Simulation summary

Calculations on substitutional B on the Ba site (BBa) in rhombohedral barium titanate with r²SCAN (remark: this charge state isn't settled) yield a nearest-neighbour distance d_NN of B (neighbour: O), charge 0 of 1.39 Å and an off-center displacement of B (charge state 0) of 1.72 Å.

With HSE, we obtain for substitutional B on the Sn site (BSn) in alpha-tin monoxide [#129] a nearest-neighbour distance d_NN of B (neighbour: O), charge +1 of 1.37 Å and an off-center displacement of B (charge state +1) of 1.28 Å.

Calculations on substitutional B on the O site (BO) in bixbyite indium oxide with r²SCAN yield a nearest-neighbour distance d_NN of B (neighbour: O), charge +5 of 1.47 Å, an off-center displacement of B (charge state +5) of 2.56 Å, a nearest-neighbour distance d_NN of B (neighbour: O), charge +4 of 1.47 Å, an off-center displacement of B (charge state +4) of 2.60 Å, a nearest-neighbour distance d_NN of B (neighbour: O), charge +3 of 1.48 Å and an off-center displacement of B (charge state +3) of 2.65 Å.

Calculations on substitutional B on the O site (BO) in beta-gallium oxide [#12] (on the 4i site with 3 Ga neighbours at a mean 1.91 Å) with HSE (remark: this charge state isn't settled) yield a nearest-neighbour distance d_NN of B (neighbour: O), charge 0 of 1.48 Å, an off-center displacement of B (charge state 0) of 0.73 Å, a nearest-neighbour distance d_NN of B (neighbour: O), charge -1 of 1.59 Å and an off-center displacement of B (charge state -1) of 0.71 Å.

Calculations on substitutional B on the O site (BO) in C-type dysprosium oxide with HSE yield a nearest-neighbour distance d_NN of B (neighbour: O), charge +2 of 1.40 Å, an off-center displacement of B (charge state +2) of 2.33 Å, a nearest-neighbour distance d_NN of B (neighbour: O), charge 0 of 1.48 Å, an off-center displacement of B (charge state 0) of 1.67 Å, a nearest-neighbour distance d_NN of B (neighbour: O), charge -1 of 1.59 Å and an off-center displacement of B (charge state -1) of 1.65 Å.

With HSE, we obtain for substitutional B on the In site (BIn) in indium gallium zinc oxide [#160] a nearest-neighbour distance d_NN of B (neighbour: O), charge +2 of 1.49 Å, an off-center displacement of B (charge state +2) of 0.73 Å, a nearest-neighbour distance d_NN of B (neighbour: O), charge 0 of 1.42 Å and an off-center displacement of B (charge state 0) of 1.01 Å.

With DD-RSH-CAM, we obtain for B on O's site in wurtzite ZnO [P63mc] (remark: this charge state isn't settled) a nearest-neighbour distance d_NN of B (neighbour: O), charge +3 of 1.37 Å and an off-center displacement of B (charge state +3) of 2.59 Å.

With HSE, we obtain for substitutional B on the Y site (BY) in C-type yttrium oxide (on the 8a site with 6 O neighbours at a mean 2.28 Å) (remark: this charge state isn't settled) a nearest-neighbour distance d_NN of B (neighbour: O), charge 0 of 1.39 Å, an off-center displacement of B (charge state 0) of 1.24 Å, a nearest-neighbour distance d_NN of B (neighbour: O), charge -1 of 1.38 Å and an off-center displacement of B (charge state -1) of 1.25 Å.

With r²SCAN, we obtain for substitutional B on the O site (BO) in LiNbO3-type lithium tantalate (remark: this charge state isn't settled) a nearest-neighbour distance d_NN of B (neighbour: O), charge +2 of 1.39 Å, an off-center displacement of B (charge state +2) of 1.66 Å, a nearest-neighbour distance d_NN of B (neighbour: Ta), charge -3 of 2.08 Å and an off-center displacement of B (charge state -3) of 0.85 Å.

With r²SCAN, we obtain for substitutional B on the Sn site (BSn) in rutile tin dioxide a nearest-neighbour distance d_NN of B (neighbour: O), charge -1 of 1.41 Å and an off-center displacement of B (charge state -1) of 1.12 Å.

Calculations on substitutional B on the F site (BF) in trigonal yttrium oxyfluoride with HSE yield a nearest-neighbour distance d_NN of B (neighbour: O), charge 0 of 1.47 Å, an off-center displacement of B (charge state 0) of 1.01 Å, a nearest-neighbour distance d_NN of B (neighbour: Y), charge -2 of 2.34 Å, an off-center displacement of B (charge state -2) of 0.02 Å, a nearest-neighbour distance d_NN of B (neighbour: Y), charge -3 of 2.24 Å and an off-center displacement of B (charge state -3) of 0.03 Å.

With r²SCAN, we obtain for substitutional B on the O site (BO) in tungsten trioxide [#14] (on the 4e site with 2 W neighbours at a mean 1.91 Å) a nearest-neighbour distance d_NN of B (neighbour: O), charge +5 of 1.35 Å and an off-center displacement of B (charge state +5) of 1.60 Å.

With r²SCAN, we obtain for B at an interstitial site (B_i) in anatase titanium dioxide a nearest-neighbour distance d_NN of B (neighbour: O), charge +3 of 1.37 Å.

With r²SCAN, we obtain for B on O's site in YAG (Y3Al5O12) [Ia-3d] (remark: this charge state isn't settled) a nearest-neighbour distance d_NN of B (neighbour: O), charge 0 of 1.65 Å, an off-center displacement of B (charge state 0) of 0.67 Å, a nearest-neighbour distance d_NN of B (neighbour: Al), charge -2 of 1.93 Å and an off-center displacement of B (charge state -2) of 0.16 Å.

With HSE, we obtain for substitutional B on the Si site (BSi) in zircon-type hafnium silicate a nearest-neighbour distance d_NN of B (neighbour: O), charge -1 of 1.49 Å and an off-center displacement of B (charge state -1) of 0.01 Å.

With HSE, we obtain for substitutional B on the Zr site (BZr) in ferroelectric orthorhombic zirconia a nearest-neighbour distance d_NN of B (neighbour: O), charge +3 of 1.35 Å, an off-center displacement of B (charge state +3) of 1.23 Å, a nearest-neighbour distance d_NN of B (neighbour: O), charge +2 of 1.42 Å, an off-center displacement of B (charge state +2) of 1.15 Å, a nearest-neighbour distance d_NN of B (neighbour: O), charge +1 of 1.47 Å and an off-center displacement of B (charge state +1) of 1.00 Å.

Calculations on B at an interstitial site (B_i) in sapphire (alumina) with r²SCAN (remark: this charge state isn't settled) yield a nearest-neighbour distance d_NN of B (neighbour: O), charge +3 of 1.39 Å, a nearest-neighbour distance d_NN of B (neighbour: O), charge -2 of 1.45 Å and a nearest-neighbour distance d_NN of B (neighbour: O), charge -3 of 1.52 Å.

Calculations on substitutional B on the O site (BO) in cubic strontium titanate [#221] with DD-RSH-CAM yield a nearest-neighbour distance d_NN of B (neighbour: O), charge +5 of 1.35 Å, an off-center displacement of B (charge state +5) of 2.55 Å, a nearest-neighbour distance d_NN of B (neighbour: Ti), charge -3 of 1.95 Å and an off-center displacement of B (charge state -3) of 0.12 Å.

Calculations on substitutional B on the O site (BO) in HZO [#2] (an ordered alloy, on the 2i site with 1 Hf + 2 Zr + 1 O neighbours at a mean 2.20 Å) with HSE yield a nearest-neighbour distance d_NN of B (neighbour: O), charge -1 of 1.54 Å, an off-center displacement of B (charge state -1) of 1.18 Å, a nearest-neighbour distance d_NN of B (neighbour: Zr), charge -3 of 2.15 Å and an off-center displacement of B (charge state -3) of 0.90 Å.

With DD-RSH-CAM, we obtain for B on Hf's site in HfO2 [Pca21] a nearest-neighbour distance d_NN of B (neighbour: O), charge +3 of 1.39 Å, an off-center displacement of B (charge state +3) of 1.14 Å, a nearest-neighbour distance d_NN of B (neighbour: O), charge +2 of 1.42 Å, an off-center displacement of B (charge state +2) of 1.13 Å, a nearest-neighbour distance d_NN of B (neighbour: O), charge +1 of 1.46 Å and an off-center displacement of B (charge state +1) of 0.99 Å.

With HSE, we obtain for B at an interstitial site (B_i) in disilicon dinitride oxide [#36] a nearest-neighbour distance d_NN of B (neighbour: O), charge +3 of 1.33 Å, a nearest-neighbour distance d_NN of B (neighbour: O), charge +2 of 1.49 Å, a nearest-neighbour distance d_NN of B (neighbour: N), charge +1 of 1.40 Å, a nearest-neighbour distance d_NN of B (neighbour: O), charge 0 of 1.24 Å, a nearest-neighbour distance d_NN of B (neighbour: O), charge -1 of 1.28 Å and a nearest-neighbour distance d_NN of B (neighbour: O), charge -2 of 1.42 Å.

With HSE, we obtain for substitutional B on the Ge site (BGe) in rutile germanium dioxide [#136] (remark: this charge state isn't settled) a nearest-neighbour distance d_NN of B (neighbour: O), charge +3 of 1.41 Å, an off-center displacement of B (charge state +3) of 0.84 Å, a nearest-neighbour distance d_NN of B (neighbour: O), charge +2 of 1.46 Å, an off-center displacement of B (charge state +2) of 0.73 Å, a nearest-neighbour distance d_NN of B (neighbour: O), charge -1 of 1.41 Å and an off-center displacement of B (charge state -1) of 0.95 Å.

Calculations on substitutional B on the O site (BO) in cubic scandium oxide with DD-RSH-CAM (remark: this charge state isn't settled) yield a nearest-neighbour distance d_NN of B (neighbour: O), charge +5 of 1.46 Å, an off-center displacement of B (charge state +5) of 2.51 Å, a nearest-neighbour distance d_NN of B (neighbour: O), charge +4 of 1.46 Å, an off-center displacement of B (charge state +4) of 2.61 Å, a nearest-neighbour distance d_NN of B (neighbour: O), charge +3 of 1.38 Å and an off-center displacement of B (charge state +3) of 2.07 Å.

Calculations on substitutional B on the O site (BO) in α-quartz silica with HSE (remark: this charge state isn't settled) yield a nearest-neighbour distance d_NN of B (neighbour: O), charge +3 of 1.46 Å, an off-center displacement of B (charge state +3) of 3.27 Å, a nearest-neighbour distance d_NN of B (neighbour: O), charge +1 of 1.35 Å, an off-center displacement of B (charge state +1) of 0.67 Å, a nearest-neighbour distance d_NN of B (neighbour: Si), charge 0 of 1.93 Å and an off-center displacement of B (charge state 0) of 0.33 Å.

With r²SCAN, we obtain for substitutional B on the Be site (BBe) in bromellite (beryllium oxide) a nearest-neighbour distance d_NN of B (neighbour: O), charge -1 of 1.53 Å and an off-center displacement of B (charge state -1) of 0.80 Å.